Computed values

1. SrIr2Ge2 (I4/mmm), CB electrons: r2SCAN + spin-orbit coupling (remark: The undoped crystal's own electrons and holes change the coefficient by 10 μV/K or more up to 10²¹ per cm³ at 300 K, up to 10²¹ at 600 K and up to 10²¹ at 900 K, and the second set's often at heavier doping and lower temperature too. Those values hang on the overlap, and on giving electrons and holes the same relaxation time. HSE06 gives these bands no gap) Seebeck coefficient at 600 K and a carrier concentration of 1e+18 cm⁻³ -1 μV K⁻¹, Seebeck coefficient at 600 K and a carrier concentration of 1e+19 cm⁻³ -1 μV K⁻¹, Seebeck coefficient at 600 K and a carrier concentration of 1e+20 cm⁻³ -1 μV K⁻¹, Seebeck coefficient at 600 K and a carrier concentration of 1e+21 cm⁻³ -1 μV K⁻¹